Computed values

We ran r2SCAN+rVV10 on LiMg10O9(OH)F2 (R-3m) and found that its minimum energy spacing between the highest and second-highest valence bands near the band edge is 0.00 eV, its m_h* along the lightest direction is 3.19 m_e, its magnitude of the exchange splitting of the valence band edge is 0.00 eV and its splitting between the top two valence bands at the VBM is 0.00 eV.
We ran r2SCAN+rVV10 on GeMgO3 (R3c, rhombohedral) and found that its minimum energy spacing between the highest and second-highest valence bands near the band edge is 0.01 eV, its m_h* along the lightest direction is 2.06 m_e, its hole effective mass in the heaviest direction is 3.02 m_e, its magnitude of the exchange splitting of the valence band edge is 0.00 eV and its splitting between the top two valence bands at the VBM is 0.15 eV.
We ran r²SCAN on AlNb10O40ReSr8Tl4 (P4/m, tetragonal) and found that its minimum energy spacing between the highest and second-highest valence bands near the band edge is 0.00 eV and its magnitude of the exchange splitting of the valence band edge is 0.00 eV.
We ran r2SCAN+rVV10 on B2Br4CdDy3FH8O2 (P3, trigonal) and found that its minimum energy spacing between the highest and second-highest valence bands near the band edge is 0.00 eV, its m_h* along the lightest direction is 1.82 m_e, its magnitude of the exchange splitting of the valence band edge is 0.00 eV and its splitting between the top two valence bands at the VBM is 0.00 eV.
When I2Na2SrTe (P4/nmm, tetragonal) is calculated with r2SCAN+rVV10, the minimum energy spacing between the highest and second-highest valence bands near the band edge is 0.00 eV, the m_h* along the lightest direction is 0.47 m_e, the magnitude of the exchange splitting of the valence band edge is 0.00 eV and the splitting between the top two valence bands at the VBM is 0.00 eV.